First-principles data

When Cu3Pd (space group R-3m) is calculated with vdW-DF-C09 (remark: doubtful: it includes the strain energy of another functional's geometry), the formation enthalpy is -0.01 eV atom⁻¹.